| crystal | case | functional | remark | quadrupole coupling C_Q of ¹¹⁵In [MHz] |
|---|---|---|---|---|
| InGaZnO<sub>4</sub> (amorphous, quench rate = 270 K/ps) | In atom (bonded to 5 O at 2.04 to 2.22 Å), defect-free, quenched sample 1 | r2SCAN with semicore states | such values missed their lab check, which had only other elements; a learned potential made the glass | -239 |